First-principles data

transition-state theory on r2SCAN+rVV10 (no better than guessing on published processes) gives the initial uptake of RuO4 with no inhibitor on bare Ta(110) surface relative to amorphous SiO<sub>2</sub> with 4.1 OH nm⁻² (precursor partial pressure 10 Pa) (remark: this method missed its lab check on sticking probabilities; first steps on ideal surfaces, not a film's selectivity; one patch of a glass that a learned potential made; the limits are for a further step that takes 1 s or no time; the slab has a lower form; this approach missed its lab check on selectivity; uptake on Ta(110) may be too high) a lower limit of log10 of the uptake rate on Ta(110) over that on SiO2 (150 °C) of 11.3, a lower limit of log10 of the uptake rate on Ta(110) over that on SiO2 (250 °C) of 10.0, a lower limit of log10 of the uptake rate on Ta(110) over that on SiO2 (350 °C) of 9.1, a upper limit of log10 of the uptake rate on Ta(110) over that on SiO2 (150 °C) of 23.4, a upper limit of log10 of the uptake rate on Ta(110) over that on SiO2 (250 °C) of 22.0 and a upper limit of log10 of the uptake rate on Ta(110) over that on SiO2 (350 °C) of 21.1.